Calculations on the reaction H2O2 + Ge(OH)3(NHGe(OH)3) → Ge(OH)3(OOH) + Ge(OH)3(NH2) in aqueous solution (1 mol dm⁻³ in pure water, undissociated forms, no explicit solvent) with r2SCAN-D4/SMD//B3LYP-D4 (remark: checked against only a few measurements) yield a G(products) − G(reactants) at 25 °C of -6.9 kJ mol⁻¹. With r2SCAN+rVV10, we obtain for ZnEt2 adsorbed on bare C54-TiSi2(001) (coverage 0.64 per nm², intact) (remark: not checked against measurements; the thin slab distorts; the surface is metastable, as it has a lower form) an adsorption energy E_ads (negative = exothermic) of -2.32 eV. With B3LYP-D4/C-PCM with no outer waters, we obtain for aqueous [MoO2(C2H2O4)(C2O4)(OH)]⁻ (distorted octahedral, singlet, ligand bound by 3 carboxyl O, protonated at carboxyl O ×2; ligand, in any protonation state: oxalate) a largest harmonic wavenumber of 3739 cm-1. With DFT (r2SCAN), we obtain for the Cu impurity in the Σ19 (116)[1-10] symmetric tilt boundary of bcc molybdenum (taking the place of molybdenum atoms, 1.63 solute atoms per square nanometre) a minimum Cu–Mo separation of 2.53 Å, a Q_Bader of solute Cu of -0.66 e and a dilation normal to the GB plane relative to the clean GB of -0.16 Å. Calculations on substitutional Br on the O site in monoclinic HfO2 (space group P21/c, #14) (3-fold Hf-coordinated O site, mean distance 2.08 Å, total magnetic moment 0 μB for q = +1 and 1 μB for q = 0) with HISS (remark: such values missed their lab check) yield a lattice relaxation energy in charge state +1, starting from the relaxed structure of charge state 0 of 1.06 eV, a Huang–Rhys factor for lattice relaxation after the charge-state change 0 → +1, evaluated in charge state +1 of 27, an effective phonon energy ħΩ in charge state +1, along the +1/0 configuration coordinate of 33 meV and an effective phonon energy ħΩ in charge state 0, along the +1/0 configuration coordinate of 30 meV. With rev-vdW-DF2, we obtain for substitutional Cu on one Al site 4.7 Å below the Al-terminated θ-CuAl2(001) surface a vertical offset of Cu above the highest atoms of the clean substrate of -4.66 Å, a distance of Cu from the ideal lattice position of 0.06 Å, a shortest Cu–Al distance of 2.59 Å, a nearest Cu–Cu distance for the Cu atom of 2.60 Å, a Bader effective charge of Cu of -0.40 e and a maximum host-atom displacement of 0.13 Å. With DFT (PBEsol), we obtain for Cu at the Σ5 (210)[001] symmetric tilt grain boundary in fcc Rh (one solute atom per 0.81 nm²) (remark: only its sign in r2SCAN was checked against measurements) a ΔW_sep per solute atom (Rice-Wang), solute at the most stable site of either fracture surface, negative for embrittlement of -0.62 eV. Calculations on the reaction Ru(PhEt)(Et-chd) → Ru(PhEt)* + Et-chd (Ru(PhEt)(Et-chd) = (1-ethyl-1,4-cyclohexadiene)(ethylbenzene)ruthenium) at a full inhibitor layer of trimethoxy(propyl)silane (bound by Si(nPr)(OMe)3 + H* → SiC5H13O2* + CH4O; 2.8 per nm²) on amorphous SiO2 with 4.1 OH/nm² (1.45 nm² supercell, gas pressure 10 Pa) with transition-state theory on optB88-vdW//r2SCAN+rVV10 (remark: not checked against measurements; crowded by its periodic images; from a constrained structure, not a true saddle; one patch of a glass that a learned potential made; the slab has a lower form; with estimated vibrations) yield a decadic logarithm of the rate coefficient in s⁻¹ for reaction out of the adsorbed state at 250 °C of -43.8. With r2SCAN+rVV10, we obtain for one Cl2 molecule in hydrogen-free silicon oxycarbide glass with 9 atomic percent carbon (simulated as Si42C10O64) (at the migration bottleneck of one glass model, inside a ring with 10 Si, 1 C and 9 O members, centred 2.39 Å from the nearest atom before gas insertion, tightest contact 2.62 Å from guest Cl to host O) (remark: the glass is a bond-switching model; for the intact gas, which may also react with the glass) a length of the activated jump of 3.9 Å, a largest shift in position of a glass atom from before to after the hop of 0.3 Å, an energy barrier for that single jump from its higher-energy side at coarser settings of 0.32 eV and a diffusion barrier of that individual hop from its more stable site, with coarser settings of 1.61 eV. Calculations on an In atom (neighbours O at 2.07, 2.09, 2.10, 2.17 and 2.34 Å; nearest metal Ga at 3.26 Å; 5.02 Å from the defect) at an O vacancy (charge +1; the missing O was bonded to 1 In and 2 Ga; nearest metals Ga at 1.5 Å, Ga at 2.5 Å, In at 2.6 Å, In at 3.4 Å and Ga at 3.6 Å) in amorphous InGaO_x (In/Ga = 1/5) with HSE06 on r2SCAN geometries (remark: not checked against measurements; a learned potential made the glass; this method's Ga and In couplings were 30 to 70% too small in two measured radicals; the isotropic part lacks core polarization; this form is never the stable one in HSE06) yield an isotropic hyperfine constant A_iso of ¹¹⁵In of 96.0 MHz, a principal ¹¹⁵In hyperfine coupling constant of least magnitude of 92.0 MHz, a principal value of A(¹¹⁵In) with the second-largest magnitude of 93.0 MHz and an A_max(¹¹⁵In) (hyperfine principal value of largest magnitude) of 103 MHz. Calculations on substitutional Cr on the Ga site in InGaZnO4 (space group P2/m, #10) (cation-ordered structure, total magnetic moment 2 μB for q = +1 and 3 μB for q = 0) with DFT (r2SCAN) (remark: such energies were too low in their lab check) yield a vertical optical ionization energy, electron to the conduction band, initial charge state 0 of 1.46 eV and a vertical photoluminescence energy for hole capture at charge 0 of 0.34 eV. With HSE06 on r2SCAN+rVV10 geometries, we obtain for the SnS-type GeS monolayer (under +4% biaxial strain, homogeneous polarization switching with fixed lattice constants) (remark: not checked against measurements; not at this method's own saddle) a switching energy barrier of 652.43 meV per 4-atom cell. Calculations on the gas-phase ion-pair formation e⁻ + SnMe3Ph → SnMe3⁺ + Ph⁻ + e⁻ with B2GP-PLYP-D3(BJ)//ωB97X-D3(BJ) (remark: not checked against measurements) yield a thermochemical threshold at 0 K of 8.73 eV. Calculations on a neutral Pd atom interacting with a neutral Ba atom in vacuum (minimum-energy electronic state among those found) with scalar-relativistic r2SCAN yield a splitting between the two lowest-energy electron configurations found (R = 0.5 Å) of 0.56 eV, a splitting between the two lowest-energy electron configurations found (R = 0.7 Å) of 0.07 eV, a splitting between the two lowest-energy electron configurations found (R = 0.8 Å) of 0.01 eV, a splitting between the two lowest-energy electron configurations found (R = 0.9 Å) of 0.68 eV, a splitting between the two lowest-energy electron configurations found (R = 1.3 Å) of 0.92 eV and a splitting between the two lowest-energy electron configurations found (R = 1.4 Å) of 0.81 eV. Calculations on InTaSe2 (space group P-6m2, #187) (r2SCAN-relaxed structure) with r2SCAN with spin–orbit coupling + Boltzmann transport with a constant mean free path (remark: not checked against measurements; the lattice has imaginary phonons at 295 K in one or more functionals) yield a [ρ(B) − ρ(0)]/ρ(0) (orbital, B ⊥ J, mean of three axes, Bλ = 100 T nm) of 0.98 %, a [ρ(B) − ρ(0)]/ρ(0) (orbital, B ⊥ J, mean of three axes, Bλ = 1000 T nm) of 33 %, an orbital LMR at B × MFP = 100 T nm (mean of three axes) of 0.25 % and an orbital LMR at B × MFP = 1000 T nm (mean of three axes) of 5.6 %. Calculations on an O atom (bonded to 2 Si at 1.61 to 1.63 Å with an angle of 143°; 4.8 Å from the defect's centre; 3.2 Å into the amorphous SiO2 from the interface at the Ga face (0001) of GaN) at an O vacancy (charge 0; 1.2 Å into the amorphous SiO2 from the interface at the Ga face (0001) of GaN) in a stack of GaN capped with SiO2 on its polar surfaces with HSE06 ΔSCF (remark: atoms' shifts narrowly missed their lab check; one small model of the interface) yield an O 1s BE shift vs. the same atom without the defect of 0.04 eV. Calculations on monolayer MoS2, after replacing 0.7 S per nm² by O (1.40 nm² cell) with r2SCAN+rVV10 yield a N_broken (back bonds, per cell) of 0.0. With PBEsol on r2SCAN geometries, we obtain for F on O's site (1.6 Å into the monoclinic HfO2(010) from the electrode's outer plane; nearest its centre are F at 0.0 Å, Ti at 2.0 Å and Hf at 2.0 Å) in a stack of monoclinic HfO2(010) between TiN(001) electrodes with 7.5 more O per nm² (remark: atoms' shifts narrowly missed their lab check; one small model of the interface) a defect-induced initial-state ΔEB(Ti 2p) for one atom at a distance of 2.0 Å from the defect center of 0.08 eV, a defect-induced initial-state ΔEB(Hf 4f) for one atom at a distance of 2.0 Å from the defect center of 0.37 eV, a defect-induced initial-state ΔEB(O 1s) for one atom at a distance of 2.5 Å from the defect center of 0.16 eV, a defect-induced initial-state ΔEB(O 1s) for one atom at a distance of 2.6 Å from the defect center of 0.04 eV, a defect-induced initial-state ΔEB(N 1s) for one atom at a distance of 2.6 Å from the defect center of 0.08 eV and a defect-induced initial-state ΔEB(O 1s) for one atom at a distance of 2.7 Å from the defect center of 0.03 eV. With DFT (r2SCAN), we obtain for a (110)-oriented surface of TiN (space group Fm-3m, #225) (Ti atom 0.14 Å beneath the outermost atom of a relaxed 1×1 slab, Ti–N-terminated on both sides, thickness 16.5 Å, interlayer spacing 1.50 Å at the cleavage plane) (remark: r2SCAN probably overstates the clean faces' magnetism) a vertical shift from the bulk lattice site (positive towards the vacuum) of -0.18 Å, a lateral displacement relative to the bulk-terminated position of 0.00 Å, a Bader charge of 1.61 e and a d_min(Ti-N) of 1.98 Å. With rev-vdW-DF2, we obtain for Al(CH3CH(CH3)O)(N(CH3)2)2 adsorbed on Al-terminated Al3Ti(110) a minimum Al(ads)-Al(surf) bond distance of 2.69 Å, a closest Al(ads)–Ti(surf) contact of 2.78 Å, a closest O(ads)–Al(surf) contact of 1.91 Å, a closest N(ads)–Al(surf) contact of 2.10 Å, a max. C-C bond length (adsorbate) of 1.53 Å and an aluminum–oxygen bond length in the adsorbate of 1.88 Å. With r2SCAN on HSE06 geometries, we obtain for a missing As atom in GaAs (charge +2, spin 1/2, about C3v symmetry, nucleus: Ga with 4 As at 2.45 to 2.49 Å, 3.84 Å from the atom with the most spin, mean of 6 alike) (remark: this charge is never the stable one; the isotropic part lacks core polarization; in a test radical the isotropic part was over 25% off the all-electron value) an isotropic hyperfine parameter a(⁶⁹Ga) of 31.7 MHz and a dipolar hyperfine coupling T(⁶⁹Ga) (A∥ = A_iso + 2T) of 1.73 MHz. With scalar-relativistic CCSD(T), we obtain for an isolated pair of neutral H and Pd atoms (lowest electronic state found, relative to the separate atoms) (remark: not checked against measurements) an E_int at R = 0.05 Å of 8671.0 eV, an E_int at R = 0.07 Å of 5417.8 eV, an E_int at R = 0.1 Å of 3156.0 eV, an E_int at R = 0.125 Å of 2180.6 eV, an E_int at R = 0.15 Å of 1581.1 eV and an E_int at R = 0.2 Å of 927.9 eV. Calculations on an isolated pair of neutral Fe and Cu atoms (lowest electronic state found, spin-unrestricted) with scalar-relativistic r2SCAN yield an expectation value of the total spin-squared operator S² at r = 1.2 Å of 3.76, an expectation value of the total spin-squared operator S² at r = 1.3 Å of 8.77, an expectation value of the total spin-squared operator S² at r = 1.4 Å of 8.78, an expectation value of the total spin-squared operator S² at r = 1.5 Å of 8.78, an expectation value of the total spin-squared operator S² at r = 1.6 Å of 8.78 and an expectation value of the total spin-squared operator S² at r = 1.8 Å of 8.79. With ωB97M-V/SMD//B3LYP-D4 with 12 explicit outer waters, we obtain for aqueous [Mn(OH)2(H2O)4]⁺ (octahedral, quintet) a mean total intrinsic atomic orbital (IAO) charge of the outer-shell waters of 0.27 e. Calculations on the aqueous-phase scission of the Si-C linkage by HF in the SiF3-CH3 cluster representing a low-κ SiCOH dielectric (associative pathway, 4 additional explicit waters, etchant concentration 1 mol/L) with PBE0-D3(BJ)/SMD//B3LYP-D4 (remark: this method missed its lab check; the change with temperature is unreliable) yield a log10 of the reaction rate per bond in 1/s from the Eyring equation at 80 °C with 1 M etchant of -9.5. With r2SCAN+rVV10, we obtain for one triplet O2 molecule in amorphous SiBCN (hydrogen content 8 at.%, cell composition Si28B24N54C8H10) (one cell's bottleneck, 2 Si/5 B/2 C/5 N ring, center 1.31 Å from nearest pristine-glass atom, min. contact 1.96 Å (O–H)) (remark: not checked against measurements; the glass is a bond-switching model; the search can miss sites where the gas takes an electron or reacts; for the intact gas, which may also react with the glass) an ETS − E_gas for permeation (TS: highest point of the easiest path through the glass, gas: free-gas reference state) of 1.35 eV, an ETS − E_min for diffusion (TS: highest point of the easiest path through the glass, min: lowest-energy site) of 1.70 eV and a zero-point energy (ZPE) correction to the energy barrier for permeation of 0.05 eV. Calculations on an N atom (bonded to 1 H at 1.00 Å, 1 Al at 1.91 Å and 2 Ga at 1.97 Å; bonded to the added H; 6.4 Å into the Al0.25Ga0.75N from the interface at the Ga face (0001) of GaN) at interstitial H (charge +1; 5.4 Å into the Al0.25Ga0.75N from the interface at the Ga face (0001) of GaN) in a stack of pseudomorphic Al0.25Ga0.75N/GaN(0001) with HSE06 ΔSCF (remark: atoms' shifts narrowly missed their lab check; one small model of the interface; the alloy is an ordered stand-in; includes this model's interface dipole) yield a N 1s CLS vs. the mean BE in the defect-free GaN interior of 1.27 eV. With r2SCAN on r2SCAN+rVV10 geometries, we obtain for a surface O atom (bonded to Si, and to Mo of the adsorbate; level with the adsorbate-free surface's top heavy atom) beside the adsorbed product of the step O-H* + MoO2Cl2 → O-MoO2Cl* + HCl on (OH + H)/Si0.5Ge0.5(100) (Si–OH and Ge–H on each dimer, alternate sides of the row) (0.82 nm⁻² coverage) (remark: one random arrangement of the alloy; the product may have lower forms; less sure, as electrons probably drifted into a level that the hole pulls down) an atoms-in-molecules (AIM) charge on O with the core vacancy present and its charge counted of -0.81 e. Calculations on an O vacancy holding two H (charge +1; as H2; the missing O was bonded to 2 Ga and 2 Zn; nearest metals Ga at 1.9 Å, Zn at 2.4 Å, Zn at 3.0 Å, Zn at 3.0 Å and Ga at 3.1 Å) in amorphous Ga-Zn oxide (Ga:Zn = 1:1) with hybrid DFT (HSE06) (remark: not checked against measurements; a learned potential made the glass) yield an energy relative to the average of the states with one more and one fewer electron (positive means this form is never stable) of 1.51 eV. Calculations on interstitial H near the interface of HfO2/SiO2 on Si0.75Ge0.25(001) strained to Si (0.6 Å into the amorphous SiO2 from interface 4, the lower (001) face of Si0.75Ge0.25 against SiO2, bonded to 2 Si at charge +1, bonded to 1 Si at charge -1) with hybrid DFT (HSE06) (remark: one site in one model; shallow levels aren't counted; a lower state of another sort isn't counted; its depth differs with its charge) yield a stable charge state q at EF = EV (Si0.75Ge0.25) of 1 e and a most stable defect charge when the Fermi energy is at the bottom of the Si0.75Ge0.25 conduction band of -1 e. With r2SCAN with HSE06 band edges + a polaron self-interaction correction, we obtain for a B interstitial defect in B-Nb2O5 (space group C2/c, #15) (remark: a lower state may be missing) a zero-phonon line for hole capture in charge state +2 of 3.33 eV, a dFC (hole capture, initial charge state +2) of 0.69 eV, a ⟨ħω⟩ (h⁺ capture, initial q = +2) of 93 meV, a S (Huang–Rhys, lower bound) for h⁺ capture at q = +2 of 7.4, a classical barrier height Eb for nonradiative h⁺ capture at q = +2 of 2.51 eV and a PL FWHM (300 K, hole capture, initial charge +2) of 0.61 eV. With rev-vdW-DF2, we obtain for the band of the rock of SiH3 bonded to Si (mixed with the rock of SiH2 bonded to two Si; 2 modes per cell) at the reacting site before the step Si2H5* → SiH* + SiH4(g) (at two bonded surface atoms (Si-Si2H5 and Si-H)) on otherwise H-passivated (110) surface of Si (cell area 1.3 nm²) a harmonic band position averaged over modes with intensities as weights of 490 cm-1.